First-principles data

Cl⁻ + Te(NiPr2)⁺ ion-pair channel of gas-phase TeCl(NiPr2) under electron impact by r2SCAN-D4//ωB97X-D3(BJ) (remark: not checked against measurements; a ground state's spin is unsure) -> thermochemical threshold at 0 K 6.20 eV
bare Ir(111) surface, C atom (in C7H9Ru; bonded to 3 C and Ru) of the adsorbed product of the step Ru(EtCp)2 → Ru(EtCp)* + EtCp*, adsorbate coverage of 0.98 per nm² by r2SCAN ΔSCF on r2SCAN+rVV10 geometries (remark: its lab check passed, but had no case like this; the product may have lower forms) -> binding energy of the C 1s photoemission line (zero at the Fermi level, calibrated using one measured line) 284.47 eV
monoclinic HfO2 [P21/c], Sc on Hf's site next to Ta on Hf's site, charge -1, spin 1/2, about C1 symmetry, nucleus: O with 1 Ta at 2.02 Å and 2 Hf at 2.07 to 2.12 Å, 2.02 Å from the atom with the most spin by r2SCAN on HSE06 geometries (remark: in a test radical the isotropic part was over 25% off the all-electron value) -> isotropic hyperfine parameter a for ¹⁷O 0.05 MHz, anisotropic part b of the ¹⁷O hyperfine interaction (A∥ = a_iso + 2b) -3.00 MHz
HF2⁻-induced cleavage of the Si-C bond of Si(OH)3-CF3 in water (cluster model of an as-deposited or plasma-treated low-k film), microsolvated by 3 extra waters, 1 mol/L etchant, associative route by ωB97M-V/C-PCM//B3LYP-D4 (remark: this method missed its lab check) -> complexation free energy at 25 °C (reactant complex minus separated reactants) 0.8 kJ/mol, activation free energy ΔG‡ from the isolated reactants to TS1 at 25 °C (H transfer with formation of the Si-F bond) 12.4 kJ/mol, free energy of the adduct intermediate relative to the isolated reactants at 25 °C -8.9 kJ/mol, Gibbs free energy of TS2 (Si–C bond cleavage with H transfer) relative to the separated reactants at 25 °C 51.9 kJ/mol, product-complex free energy at 25 °C, referenced to the free reactants -110.2 kJ/mol
vitreous Y2Si2O7, reaction Y-O + NH3 → Y-NH2 + H-O of one molecule with one Y-O bond, one representative 2.3 Å Y–O bond, attacked Y bonded to 7 O, leaving O bonded to 1 Si and 3 Y at 98°, 105° and 129° to the bond, molecule beside it, before reaction by r2SCAN+rVV10 (remark: a learned potential made the glass) -> Y–O distance (attacked atom to leaving atom) 2.26 Å, distance between the attacked Y and the N of the molecule 2.56 Å, N–H distance (N from the molecule, H the transferred atom) 1.02 Å, d(O_leaving–H_transferred) 3.53 Å
amorphous indium gallium oxide with an atomic In:Ga ratio of 1:5, In atom (bonded to 5 O and 1 H; to 6 O without the defect; 2.01 Å from the defect) at an O vacancy holding one H (charge +1; as H on metal; the missing O was bonded to 1 In and 2 Ga; nearest metals Ga at 2.0 Å, In at 2.1 Å, Ga at 3.0 Å, Ga at 3.1 Å and Ga at 3.6 Å) by LAK on r2SCAN geometries (remark: such values missed their lab check, which had only other elements; a learned potential made the glass) -> indium-115 quadrupolar coupling C_Q 207 MHz
gaseous InMe2(iPr-amd)⁺, doublet, cation of: (N,N'-diisopropylacetamidinato)dimethylindium by ωB97X-D3(BJ) -> q_Hirshfeld(In) 0.61 e, Hirshfeld group charge of each methyl ligand -0.11 e, ligand Hirshfeld charge, N,N'-diisopropylacetamidinate 0.62 e, integrated spin density on the In atom (Hirshfeld partitioning) 0.01, Hirshfeld spin population of each methyl group bound to the central atom 0, Hirshfeld spin population on the N,N'-diisopropylacetamidinato ligand 0.99
Si44O66 model of amorphous SiOₓ with x = 1.5, one Ar atom, guest in the most stable position of one cell, its centre 3.1 Å from the nearest atom of the empty glass, nearest guest–host pair Ar–O at 3.13 Å by rev-vdW-DF2 on r2SCAN+rVV10 geometries (remark: not checked against measurements; the glass is a bond-switching model) -> solution energy (relative to the free gas, negative if bound) -0.22 eV
In-Ga-Zn oxide (amorphous, 1:4:1 metal atomic ratio), Zn atom (bonded to 4 O; 2.73 Å from the defect) at an O vacancy (charge 0; the missing O was bonded to 2 Ga; nearest metals Ga at 1.7 Å, Ga at 1.7 Å, Zn at 2.7 Å, Ga at 2.9 Å and Zn at 3.1 Å) by r2SCAN (remark: not checked against measurements; a learned potential made the glass; with the core hole its sign may differ) -> initial-state Zn 1s binding energy relative to the average for zinc in the defect-free film 0.56 eV, initial-state zinc 1s core-electron binding energy minus that of the same atom without the defect 0.28 eV
gas-phase dissociative ionization e⁻ + AlH(NMe2) → AlH + NMe2⁺ (rearranged) + 2 e⁻ by PBE0-D3(BJ)//ωB97X-D3(BJ) (remark: not checked against measurements) -> thermochemical threshold at 0 K 8.40 eV
TaN [#189], vacancy-assisted titanium migration, substituting for Ta, as a complex with a vacant Ta site by optB86b-vdW on r2SCAN geometries (remark: the same calculation in r2SCAN missed its lab check; may not be converged with the cell's size) -> activation energy for diffusion with a frozen-in vacancy concentration 3.99 eV
clean tungsten (110) surface, ordered monolayer of the sulfonic acid C18H38O3S (R-SO3H → RSO3* + ½ H2, R = octadecyl), 3.54 molecules per square nanometre, with 1 in the computational cell by optB88-vdW on rev-vdW-DF2 geometries (remark: not checked against measurements; noisy by about 0.05 eV) -> substrate work function before coating 5.06 eV